Computed values

SrYZn2Ga2 in P-3m1 by TM (remark: doubtful: it includes the strain energy of another functional's geometry) => ΔE_f -0.5 eV atom⁻¹
GaInBP3 in P3m1, (0001) plane strained biaxially by +1%, remaining dimensions unchanged by hybrid DFT (HSE06) => nearest-neighbor distance averaged over all atoms 2.214 Å, shortest In nearest-neighbour distance 2.447 Å, longest In–neighbour distance in the first coordination sphere 2.522 Å
SnCdS2 in Amm2 by rVV10 => ΔE_f -0.5 eV atom⁻¹
CsPbBr3 in R-3c, -1.5% biaxial strain in the (0001) plane by DFT (PBEsol) (remark: without LO-TO splitting) => maximum zone-center phonon frequency (no LO-TO splitting) 161 1/cm
Ni8PtPdCo2 in C2/m by DFT (r2SCAN) => volume per atom 11 Å³/atom
Ni3LaSi in P4mm by DFT (r2SCAN) => (ρλ)_c 14.36 10⁻¹⁶ Ω m²
MoBiN3 in Cmcm by DFT (r2SCAN) => lowest zone-center optical phonon frequency (negative if imaginary) 18.98 1/cm
ZnPb3S3Se in R3m by hybrid DFT (HSE06) => theoretical lowest direct bandgap 0.911 eV